Simulation summary

r2SCAN+rVV10 run on CuY2CsTeSe3 (Cmcm, No. 63) finished: bulk modulus B = 47 GPa
r2SCAN meta-GGA run on Al4ZrC4 (P-3m1, No. 164) finished: shear modulus G = 137 GPa, modulus of elasticity = 329 GPa
r2SCAN meta-GGA run on Ac2Hf2O7 (Fd-3m) finished: mean atomic volume = 15.0 Å^3/atom
optB86b-vdW run on LaLiSi (P4/nmm, No. 129) finished: theoretical density = 4.32 g/cc, signed distance to the hull of all other phases (positive above) = 14 meV per atom, total DOS at the Fermi energy = 0.35 per eV per atom
r2SCAN meta-GGA run on CsBeNbSe4 (I-4), (310) surface (remark: may be polar) finished: γ_surf = 0.17 J m⁻²
r2SCAN, against HSE06's band edges run on Tl3Ga3TeO14As2 (P321, No. 150), zinc atom occupying a gallium lattice site finished: dopant acceptor ionization energy EA − EV = 1.12 eV, trap depth of the deepest defect level, relative to the nearest band edge = 1.12 eV
GW (G0W0 from r2SCAN) run on NdKTe2 (R-3m, No. 166), start: r²SCAN (remark: 4f levels left out) finished: theoretical VBM–CBM gap = 2.66 eV
DFT (PBEsol) run on La2Cu3O6 (Cmmm) finished: shear modulus G = 56 GPa, modulus of elasticity = 148 GPa
r2SCAN meta-GGA run on ZnO2 (Pnnm, No. 58), (010) face finished: γ_surf = 0.85 J m⁻²
rev-vdW-DF2 run on LaSb2Se (Cmcm, No. 63) finished: theoretical density = 6.54 g/cc, total DOS at the Fermi energy = 0.298 per eV per atom
r2SCAN+D4 run on Sc3Ta2S10 (C2/m), (001) surface finished: work function φ = 6.72 eV
r2SCAN meta-GGA run on Hf3GaY2N3 (C2/m, No. 12) finished: formation enthalpy = -1.50 eV per atom
r2SCAN, against HSE06's band edges run on ZnHg2S3 (Cmc2_1, No. 36), hydrogen interstitial finished: E_f(H_i⁺, EF = E_VBM) = 0.14 eV
r2SCAN+U+rVV10 run on CsMoTcO7 (Pmn21), (110) surface finished: γ_surf = 0.43 J m⁻²
r2SCAN+rVV10 run on In4CdHgSe8 (F-43m, No. 216) finished: bulk modulus B = 63 GPa
HSE06 hybrid DFT run on SrBa2Cs2O4 (P3m1, No. 156) finished: theoretical VBM–CBM gap = 2.44 eV
HSE06 hybrid DFT run on ZnNH2F (P2_12_12_1, No. 19) finished: theoretical smallest valence-to-conduction band separation at the same k-point = 4.98 eV, theoretical density = 2.86 g/cc, signed distance to the hull of all other phases (positive above) = -45 meV per atom
r2SCAN meta-GGA run on Pt2NiTe2 (R-3m, No. 166) finished: formation enthalpy = -0.22 eV per atom
r2SCAN meta-GGA run on HfY2N3 (P6_3/mmc, No. 194) finished: E_surf for the lowest-energy termination of the most easily formed face = 1.51 J m⁻², Φ (lowest-energy face, lowest-energy termination) = 2.88 eV
r2SCAN0 run on Pd7BaClF15 (R3, No. 146) finished: theoretical density = 5.99 g/cc, signed distance to the hull of all other phases (positive above) = 54 meV per atom
the study of adsorption in BEEF-vdW (on RPBE's structures) run on AlCo2Ge2 (P-3m1, No. 164), (0001) face, slab: large finished: BEEF-vdW ensemble standard deviation of the COOH adsorption energy = 0.25 eV, BEEF-vdW ensemble standard deviation of the HCOO adsorption energy = 0.24 eV, BEEF-vdW ensemble uncertainty in the adsorption energy difference between COOH and HCOO = 0.19 eV
r2SCAN+U+rVV10 run on Cr12Ge6O27Cl4F2 (C2, No. 5) finished: mean atomic volume = 14.5 Å^3/atom
DFT (PBEsol) run on Sn3V (P4_2/mnm, No. 136) finished: theoretical density = 7.46 g/cc, signed distance to the hull of all other phases (positive above) = 38 meV per atom, total DOS at the Fermi energy = 0.62 per eV per atom
r2SCAN meta-GGA run on Lu2Si2O7 (P4_32_12, No. 96) finished: r2SCAN electronic dielectric constant = 3.29
HSE06 hybrid DFT run on Co3NbTa2Si3 (Imm2, No. 44) finished: bulk modulus calculated with the HSE06 hybrid functional = 223 GPa, HSE06 shear modulus G = 128 GPa, Young's modulus E from the HSE06 hybrid functional = 323 GPa
r2SCAN meta-GGA run on Ni4CrW3B4 (Pmn2_1, No. 31) (remark: the magnetic order is undecided) finished: magnetic moment = 0.00 Bohr magnetons per atom
r2SCAN meta-GGA run on InSbO4 (P2/c, No. 13), (010) face finished: γ_surf = 1.17 J m⁻²
r2SCAN+rVV10 run on SnPb4Au2Pt4Zr4Mg (I-4, No. 82) finished: theoretical density = 12.03 g/cc, signed distance to the hull of all other phases (positive above) = 149 meV per atom, cohesive energy = 5.26 eV per atom
r2SCAN meta-GGA run on Gd3GeO5N (Cmc21), (131) surface (remark: may be polar) finished: γ_surf = 1.38 J m⁻²
r2SCAN+rVV10 run on TlCu3O2 (P-3m1), (10-10) surface (remark: perhaps lowered by a distortion) finished: γ_surf = 0.47 J m⁻²
r2SCAN meta-GGA run on Zn2CdMg2S5 (I-4m2, No. 119) finished: theoretical VBM–CBM gap = 2.82 eV
HSE06 hybrid DFT run on SnHfLu2S6 (C2/m, No. 12) finished: theoretical VBM–CBM gap = 1.95 eV